compound; space group; theory; average volume per atom [Å³ per atom]
TiCo2Al3; No. 123; r²SCAN; 12.8
SrV2PdSe8; No. 147; r2SCAN+D3(BJ); 24.4
PbHg2ZnTe4; P-4m2; DFT-LDA; 34.1
Ca2PdAu; No. 225; OFR2; 22.0